Compound, Space group, Case, Method, Remark, Result
amorphous oxide with a metal composition of In:Ga:Zn = 1:1:2, -, "Zn atom (neighbours O at 1.89, 1.93 and 1.94 Å; nearest metal Zn at 2.92 Å; 1.82 Å from the defect) at an O vacancy (charge +1; the missing O was bonded to 1 In, 1 Ga and 2 Zn; nearest metals Zn at 1.8 Å, In at 2.0 Å, Zn at 2.3 Å, Ga at 2.5 Å and Zn at 3.2 Å)", r²SCAN, a learned potential made the glass; it may ionize in a larger cell; this form is never the stable one in HSE06, spin-up minus spin-down s-electron count in the atomic PAW sphere 0.032 electrons; atomic p spin population (PAW sphere) 0.030 electrons; d-orbital spin population in the atom's PAW sphere 0.009 electrons
Ti at a Σ3(110) twist GB in bcc Mo, -, area per solute atom of 0.84 nm², RPBE, only its sign in r2SCAN was checked against measurements, "Rice-Wang change in cleavage work per impurity atom (negative when embrittling), impurity at its minimum-energy site on either cleaved surface -0.19 eV"
IGZO, "P2/m, no. 10", "Oᵢ-Hf_In pair, Ga and Zn ordered in rows, charge +2, spin 1/2, on the In site with 6 O at a mean 2.19 Å, about Cs symmetry, nucleus: O with 1 Zn at 2.03 Å, 1 Hf at 2.17 Å and 2 In at 2.17 to 2.19 Å, 2.67 Å from the atom with the most spin, mean of 2 alike", r²SCAN on HSE06 geometries, -, atomic spin population (Voronoi partitioning) 0.023 electrons
amorphous HfO2 with 6.7 OH per nm², -, "reaction [C11H19O2]* + HfCp(NMe2)3 → NMe2* + [C11H19O2]Hf(C5H5)(NMe2)2* (HfCp(NMe2)3 = (cyclopentadienyl)tris(dimethylamido)hafnium) at a full inhibitor layer of 2,2,6,6-tetramethyl-3,5-heptanedione (enol) (bound by Hthd + OH* → C11H19O2* + H2O; 1.7 per nm²), 1.19 nm² cell, gas at 10 Pa", transition-state theory on HSE06-D3(BJ)//r²SCAN+rVV10, "not checked against measurements; from a constrained structure, not a true saddle; one patch of a glass that a learned potential made; the final products' energy is unknown; with estimated vibrations", "log10 of the net rate per site in s⁻¹ at 150 °C, ignoring competing reactions -55.0; log10 of the net rate per site in s⁻¹ at 250 °C, ignoring competing reactions -45.8; log10 of the net rate per site in s⁻¹ at 350 °C, ignoring competing reactions -39.6"